First-principles data

formula; space group; method; conduction-band effective mass [m0]
Ca3PbTe4; Pmmm, No. 47; r²SCAN+rVV10; 0.17
Mg2NbPt3Sb3; Cc; r²SCAN; 0.65
In2SeS2; P-3m1, No. 164; r²SCAN+rVV10; 0.26
KGeAsSe3; P21/m, No. 11; r²SCAN+rVV10; 0.40